First-principles data

[TPSS] ZrTa₇C₈ (P2/m, no. 10), N(C) defect (site 1 of 4), 12.5% N doping: electronic density of states near the Fermi level (within about 0.4 eV) = 0.301 states/eV per atom
[LDA] Pb₂TiVO₆ (P4/mmm, no. 123), As(O) defect (site 1 of 5), 8.33% As doping (remark: doubtful): electronic density of states near the Fermi level (within about 0.4 eV) = 0.215 states/eV per atom, degree of spin polarisation around EF = 15.00 %
[revTPSS] NaAlSi (Cmme, no. 67), V(Si)× defect, 24-atom supercell at -1% (110) epitaxial strain: electronic density of states near the Fermi level (within about 0.4 eV) = 0.195 states/eV per atom
[r2SCAN+rVV10+SOC] YTh₃ (Pm3̄m, no. 221): electronic density of states near the Fermi level (within about 0.4 eV) = 1.438 states/eV per atom
[LDA] Ba4Si5Ge3 (C2): electronic density of states near the Fermi level (within about 0.4 eV) = 0.342 states/eV per atom
[LDA] ordered NbAs₀.₂₅P₀.₇₅ (C2, no. 5), Si(P) defect (site 1 of 2), 16.7% Si doping (remark: doubtful: the average over energy may be far from the value at the Fermi level itself, and can even change the other way): electronic density of states near the Fermi level (within about 0.4 eV) = 0.381 states/eV per atom
[PBE] Mn₃Co₃Ge₂ (Amm2, no. 38), Zn(Ge) defect (site 2 of 2), 25% Zn doping: electronic density of states near the Fermi level (within about 0.4 eV) = 1.157 states/eV per atom, degree of spin polarisation around EF = -18.16 %, total magnetic moment per cell = 18.92 μB, maximum atom-resolved spin moment = 2.073 μB
[optB88-vdW] titanium(IV) selenide, two-dimensional structure: electronic density of states near the Fermi level (within about 0.4 eV) = 0.286 states/eV per atom